Computed values

[MACE-MPA-0 (machine-learned potential)] SrTaB₄ (#191): average volume per atom = 11 Å3/atom